Simulation summary

compound	symmetry	case	theory	remark	result
Ga3As2Sb	Imm2	(010)-oriented surface, 18.8 Å thick	r²SCAN+rVV10	-	calculated band gap 0.63 eV
NbSnS2Se2	Cm	sheet, 1 layer	PW91	doubtful: it includes the strain energy of another functional's geometry	formation enthalpy -0.61 eV per atom
TaWN2	P-6m2	(11-20)-oriented surface, 8.7 Å thick	GGA-PBEsol	-	specific surface energy 2.43 J/m²
NaGaTe2	I-42d	-	GGA-PBEsol	-	formation enthalpy -0.54 eV per atom
wurtzite MgTe	P63mc	neutral interstitial Li atom (Li_i), supercell of 36 atoms	GGA-PBE	doubtful	net μ_spin per cell 0.499 μ_B; largest single-site spin moment (m_max) 0.016 μ_B
MnO2	P42nm	N at the O position (N_O), on 1 of 24 sublattice sites	r²SCAN	doubtful	net μ_spin per cell 1 μ_B; largest single-site spin moment (m_max) 2.415 μ_B
PbCd4Se5	Imm2	(100)-oriented surface, 4.4 Å thick	optB88-vdW	-	electron affinity (EA) 3.75 eV
Cd5SSe4	Imm2	(100) surface, 8.7 Å film	GGA-PBE	-	electron affinity (EA) 4.37 eV
TiMoC	I-4m2	(100)-oriented surface, 4.3 Å thick	GGA-PBE	-	DOS within ~0.2 eV of EF 0.717 states/eV per atom
ZrSnS2Se2	P2/m	sheet, 2 layers	PBE+D3(BJ)	-	average nearest-neighbor distance 2.611 Å; z_max − z_min of the atomic positions 9.189 Å; average layer spacing d_avg 5.937 Å
MgCd2ZnO4	Pm	neutral Zn-on-Cd antisite defect (Zn_Cd) (site 1 of 2), 32-atom supercell, elemental reference states	r²SCAN	-	formation energy -0.80 eV
brucite H2MgO2	P-3m1	2D form, N = 2 layers	r²SCAN+rVV10	-	ionization potential 4.74 eV